NaClF$_6$ (No. 148) | r2SCAN | directionally averaged hole effective mass (harmonic mean) 1.821 mₑ | median of the optical transition energies 6.083 eV